DFT results

r2SCAN with semicore states run on amorphous InGaZnO4 of low density (5.53 g/cm³), Zn atom (bonded to 4 O at 1.95 to 2.00 Å), defect-free, quenched sample 1 (remark: such values missed their lab check; a learned potential made the glass) finished: ⁶⁷Zn NMR quadrupolar coupling parameter C_Q = -16.3 MHz
HSE06 on r2SCAN geometries run on amorphous In-Zn oxide (In:Zn = 1:3), Zn atom (bonded to 4 O at 1.94 to 2.02 Å) (the highest in coupling of 3 such), defect-free, quenched sample 4 (remark: such values missed their lab check; a learned potential made the glass) finished: ⁶⁷Zn NMR quadrupolar coupling parameter C_Q = 22.4 MHz
DFT (r2SCAN) run on amorphous mixed oxide of indium, gallium and zinc in the atomic proportions 1:1:2, Zn atom (bonded to 4 O at 1.91 to 2.10 Å), defect-free, quenched sample 1 (remark: such values missed their lab check; a learned potential made the glass) finished: ⁶⁷Zn NMR quadrupolar coupling parameter C_Q = 23.5 MHz, EFG asymmetry parameter η = 0.43
DFT (r2SCAN) run on amorphous gallium zinc oxide with an atomic Ga:Zn ratio of 1:1, Zn atom (bonded to 4 O; 3.67 Å from the defect) at an O vacancy holding two H (charge 0; as two H on metals; the missing O was bonded to 2 Ga and 1 Zn; nearest metals Ga at 1.8 Å, Zn at 1.9 Å, Ga at 2.2 Å, Zn at 3.2 Å and Ga at 3.2 Å) (remark: such values missed their lab check; a learned potential made the glass) finished: ⁶⁷Zn NMR quadrupolar coupling parameter C_Q = 9.3 MHz, EFG asymmetry parameter η = 0.38